Computed values

compound & case & functional & angle between two Ru–C bonds [degrees] & smallest C-Ru-allyl angle [degrees] & largest C-Ru-allyl angle [degrees] \\
\hline
gaseous Ru(allyl)Br(CO)2⁻ & doublet, anion of: (allyl)bromodicarbonylruthenium & ωB97X-D3(BJ) & 92 & 101 & 133 \\